Formula	Space group	System	Method	Result
monoclinic Sn4Sr4O11	Pm	Pb_{Sn} (5-fold site), x_Pb = 12.5%	r2SCAN+rVV10	theoretical largest spacing between adjacent energy levels near the Fermi level 1.055 eV; theoretical energy separation between the highest filled and lowest empty states 1.055 eV
AuIn2Sn2Sb	R-3m	(11-20) surface, 10.8 Å film	PET-OMat-S (machine-learned potential)	specific surface energy 0.24 J/m^2
La2Y2Sn2O	I4/mmm	neutral Sn vacancy, 35-atom cell	hybrid DFT (HSE06)	average DOS within approximately ±0.4 eV of the Fermi level 0.714 states/eV per atom
tetragonal Ni2LaGeSb	P4/nmm	(110) surface plane, thickness t = 4.3 Å	TM	electron work function 4.03 eV
monoclinic Zn12Lu	C2/m	-	DFT (PBEsol)	average DOS within approximately ±0.4 eV of the Fermi level 0.218 states/eV per atom
orthorhombic Cu3Ru3Co	Imm2	-	DFT (r2SCAN)	average volume per atom 12.6 Å^3/atom
tetragonal AlGaHf	P4/nmm	(001) surface plane, thickness t = 14.0 Å	r2SCAN+D3(BJ)-ATM	specific surface energy 1.87 J/m^2
HCuOF	P21/c	neutral F vacancy, 32-atom cell, from the pure elements	DFT (r2SCAN)	E_f 3.77 eV